First-principles data

Compound; Space group; Case; Functional; Result
PtNi3Si4; P21/m; (010) slab, 5.1 Å film; PBEsol; D(E) averaged from about 0.2 eV below to about 0.2 eV above EF 0.447 states/eV per atom
RhPd3; I4/mmm; (100) surface, 5.8 Å film; HSE12s; "D(E) averaged from about 0.2 eV below to about 0.2 eV above EF 0.405 states/eV per atom; near-EF spin polarization -47.23 %; highest spin moment of any atom 1.775 Bohr magnetons"